First-principles data

With PBEsol, we obtain for monoclinic (P21/c) HfO2 with S on 1.56% of the anion sites (stress-free, Hf32O63S cell) (remark: not checked against measurements) a calculated band gap (counting any defect levels) of 3.29 eV. With rev-vdW-DF2//r2SCAN+rVV10, we obtain for the reaction Sn* + F* + CH3SH(g) → Sn(SCH3)* + HF(g) at a top Sn atom (originally bonded to 6 F) on SnF₄(001) surface (periodic surface cell, 1.65 nm² in area) (remark: not checked against measurements) an energy of reaction for ligand uptake of -0.54 eV. Calculations on a C atom (in C5H7O2; bonded to 3 H and C; one of 2 alike) of reacted acetylacetone (enol) (split into C5H7O2 (on La) and H (on O)) on adsorbate-free hexagonal La₂O₃(0001) (coverage = 0.83/nm2) with r2SCAN ΔSCF on r2SCAN+rVV10 geometries (remark: its lab check passed, but had no case like this; other products may be lower; a little less sure, as it converged slowly) yield a C 1s core ionization energy (relative to the vacuum level of the surface with no adsorbate, calibrated using one experimental peak) of 289.93 eV. With HSE06, we obtain for Ni on Mo's site beside an adatom of H in free-standing monolayer 2H-MoS2 (remark: such values missed their lab check) a (1+/0) thermodynamic transition level above the valence band edge of 0.58 eV, a (1+/0) thermodynamic transition level below the conduction band edge of 1.64 eV, a CTL (+1/0) w.r.t. vacuum of -5.80 eV, a (0/1-) thermodynamic transition level above the valence band edge of 1.44 eV, a (0/1-) thermodynamic transition level below the conduction band edge of 0.78 eV and a CTL (0/-1) w.r.t. vacuum of -4.93 eV. Calculations on an O atom (bonded to 4 Zn at 1.91 to 2.09 Å) in a-InZnO (In:Zn = 1:5) (defect-free quenched configuration #3) with r²SCAN (remark: such values missed their lab check; a learned potential made the glass) yield an electric quadrupole coupling constant C_Q of the O-17 nucleus of 2.67 MHz and an asymmetry ηQ of the quadrupole coupling tensor of 0.60. Calculations on an O atom (bonded to 1 Si at 1.61 Å and 1 Zr at 1.94 Å with an angle of 136°; 2.8 Å from the defect's centre; 0.4 Å into the amorphous SiO2 from the interface) at an O vacancy (charge 0; 0.3 Å into the amorphous ZrO2 from the interface) in a stack of amorphous ZrO₂ on an amorphous SiO₂ substrate with HSE06 ΔSCF (remark: atoms' shifts narrowly missed their lab check; one small model of the interface; includes this model's interface dipole) yield an O 1s core-electron binding energy shift (ΔCEBE), zeroed at the interior average of the amorphous ZrO₂ film without the defect of 0.15 eV. With PBEsol on HSE06 geometries, we obtain for the Al–Na complex (Al(Si)–Naᵢ) in α-quartz silicon dioxide (charge -1, spin 1/2, about C1 symmetry, nucleus: O with 2 Si at 1.59 to 1.73 Å and 1 Na at 2.43 Å, 1.73 Å from the atom with the most spin) (remark: this charge is never the stable one) a ¹⁷O A_iso of -32.1 MHz, a ¹⁷O dipolar hyperfine coupling T (A∥ = a_iso + 2T) of -2.32 MHz, an oxygen-17 quadrupole coupling constant (QCC) of -4.87 MHz and a site spin magnetisation (Voronoi-cell integration) of 0.022 electrons. Calculations on an O atom (bonded to 1 In and 3 Zn; 3.65 Å from the defect) at an O vacancy (charge +2; the missing O was bonded to 2 In and 2 Zn; nearest metals Zn at 2.3 Å, Zn at 2.3 Å, In at 2.7 Å, In at 3.0 Å and Zn at 3.0 Å) in amorphous In-Zn oxide (In:Zn = 1:2) with LAK on r2SCAN geometries (remark: such values missed their lab check; a learned potential made the glass) yield an electric quadrupole coupling constant C_Q of the O-17 nucleus of -2.50 MHz. Calculations on cubic ZnS (F-43m) with In on 6.25% of the Zn sites (1.6×10²¹ cm⁻³) (periodic array of neutral dopants, at the undoped r2SCAN lattice, no spin-orbit coupling) with r²SCAN (remark: not checked against measurements; its carriers are neither clearly free nor bound) yield a mean energy of the minority-spin In s level in the conduction band (above the valence band edge) of 3.09 eV, a bottom of the minority-spin In s level in the conduction band (above the valence band edge) of 2.81 eV, a top of the minority-spin In s level in the conduction band (above the valence band edge) of 3.15 eV, a filling of the minority-spin In s level in the conduction band of 0.0 % and a share on In of the minority-spin In s level in the conduction band of 45 %. With r2SCAN-D4/SMD//B3LYP-D4, we obtain for the aqueous cleavage of the Si-O bond of Si(OH)-O at a bridgehead of the cage Si(OSiH2O)3SiH (a cluster model of SiO2) by water (helped by H3PO4) (microsolvated by 3 extra waters, 1 mol/L etchant, associative route) (remark: this method missed its lab check) a reactant-complex free energy at 25 °C, referenced to the free reactants of 16.8 kJ/mol, a Gibbs free energy of the first transition state (Si-O bond formation and H transfer) relative to the separated reactants at 25 °C of 75.0 kJ/mol, a ΔG(separated reactants → intermediate adduct) at 25 °C of 75.1 kJ/mol, a Gibbs free energy ΔG at 25 °C of the second transition state, in which the Si–O bond breaks and H is transferred, referenced to infinitely separated reactants of 74.2 kJ/mol and a ΔG of the product complex vs. separated reactants (25 °C) of 18.0 kJ/mol. With r2SCAN+rVV10, we obtain for a single Na adatom on Ta(110) a nearest-neighbour distance to Ta at the saddle point for the most facile hop of 3.25 Å, a perpendicular height at the transition state for the most favourable hop, referenced to the clean surface's highest atom of 2.90 Å, a Bader charge at the saddle point of the lowest-barrier hop of 0.81 e and a size of the adatom's Hirshfeld spin moment at the activated state of the easiest hop of 0.00 μ_B. With RPBE//r2SCAN+rVV10, we obtain for the reaction MgCp2 → Mg(C5H5)* + C5H5* (dissociative adsorption) on clean TiN(100) (slab model with a 1.16 nm² lateral cell) (remark: r2SCAN+rVV10 missed its lab check on barriers; a higher saddle may lie on the way; a lower path may exist; a structure isn't fully relaxed; the saddle covers only a later part of the step; the saddle covers only part of the step; the saddle may be that of another motion) an activation energy of the reverse reaction of 0.29 eV. With PBEsol, we obtain for the band of the Ir-H stretch of IrH bonded to 9 Ir (one mode per cell) at the reacting site before the step Br* + H* → HBr (earlier: HBr dissociates at a bond to H) on bare iridium (111) substrate (computational cell 1.0 nm² in area) (remark: such values missed their lab check in r2SCAN+rVV10) an ω_harm of 2170 cm⁻¹. Calculations on Ge on Au's site in AuAl2 (space group Fm-3m) (rich limits set by the pure elements or spontaneous vacancies, ignoring other compounds) with PBEsol on r2SCAN geometries (remark: not checked against measurements) yield a Ge impurity formation energy in the Au-rich limit, referenced to bulk Ge of 1.41 eV and a Ge impurity formation energy in the Al-rich limit, referenced to bulk Ge of 0.05 eV. With r²SCAN, we obtain for an O atom (bonded to 1 In, 1 Ga and 2 Zn; 3.05 Å from the defect) at an O vacancy holding one H (charge -1; as H on metal; the missing O was bonded to 1 In, 1 Ga and 2 Zn; nearest metals In at 2.0 Å, Zn at 2.0 Å, Zn at 2.1 Å, Ga at 2.2 Å and Zn at 3.4 Å) in amorphous In-Ga-Zn-O (In:Ga:Zn = 1:1:2) (remark: such values missed their lab check; a learned potential made the glass; metals trap two of the electrons, and in HSE06 such forms are almost never as stable as charge +1) an electric quadrupole coupling constant C_Q of the O-17 nucleus of -1.37 MHz and an asymmetry ηQ of the quadrupole coupling tensor of 0.43. With rev-vdW-DF2, we obtain for the transition state for diffusion of F into the Pd(111) surface (the most weakly bound atom of an adsorbed layer of 10.1 F atoms/nm² (6 per cell), with the others left on the surface, between its most stable site on the surface and that up to 2.15 Å deep) (remark: the saddle leads to a state with a displaced host atom) a maximum displacement of a substrate atom due to all F atoms in the supercell of 1.54 Å and a host-lattice strain energy per cell due to all F atoms of 2.09 eV.